compound  system  method  remark  lg(k/s⁻¹) for the reaction starting from the adsorbed state, 250 °C
H-terminated Si₀.₅Ge₀.₅(100)-(2×1) (one H per dimer atom)  reaction RuCp2 → Ru(C5H5)* + C5H5* (RuCp2 = bis(cyclopentadienyl)ruthenium), surface cell area 1.22 nm², p = 10 Pa  transition-state theory on optB88-vdW//r2SCAN+rVV10  r2SCAN+rVV10 missed its lab check on sticking probabilities; a lower path may exist; one random arrangement of the alloy; other bonds change too; the saddle covers only part of the step; with estimated vibrations  -14.1